Simulation summary

crystal  case  functional  remark  energy above the AbBcBbA BaAcAaB stacking [meV per unit cell]
bilayer of WSiGeN4 (N-Si-N-W-N-Ge-N from the bottom) midway between AbBcBbA BaAcAaB and AbBcBbA CbBaBbC stacking  bottom-up stacking notation, uppercase anions  HSE06-D3(BJ) on r2SCAN+rVV10 geometries  not checked against measurements; sensitive to the layer spacing, which this method didn't relax  52.50